First-principles data

crystal	case	functional	remark	molecular ΔE_ads (negative for binding) [eV]
SiOCH model surface of methylated a-SiO₂ (2.8 Si-CH₃/nm², 1.4 OH/nm²)	tricarbonyl(2,3-dimethylbutadiene)ruthenium adsorbed on a full inhibitor layer of acetic acid (bound by AcOH + OH* → C2H3O2* + H2O; 0.7 per nm²), supercell area of 1.45 nm²	r2SCAN+rVV10	not checked against measurements; one patch of a glass that a learned potential made; the slab may have a lower form	-0.59
amorphous Si₃N₄ slab terminated by F (4.3 per nm²) and NH (4.3 per nm²)	MoCl5 adsorbed, supercell area of 1.16 nm²	optB88-vdW//r2SCAN+rVV10	not checked against measurements; one patch of a glass that a learned potential made; the slab has a lower form	-1.02
Ru(0001)-(2×2)-O (0.25 ML, hcp sites)	MoF6 adsorbed, supercell area of 1.01 nm²	RPBE//r2SCAN+rVV10	not checked against measurements	0.91
bare W(110)	tris(dimethylamino)silane adsorbed on a full inhibitor layer of butanethiol (bound by BuSH → C4H9* + S* + ½ H2; 2.7 per nm²), 1.48 nm² cell	r2SCAN+rVV10	not checked against measurements	-0.87